DFT results

Task: estimate the r²SCAN result for IrPS (P2_13, no. 198).
Answer: volume 15 Å³/atom

Task: estimate the r²SCAN+rVV10 result for NbP (Fm-3m, no. 225).
Answer: volume 16 Å³/atom

Q: What does r²SCAN give for K2Rh5B4 (Fmmm, no. 69)?
A: The volume is 14 Å³/atom.

Q: What does r²SCAN give for Ba4CuTa3O12 (Cm, no. 8)?
A: The volume is 14 Å³/atom.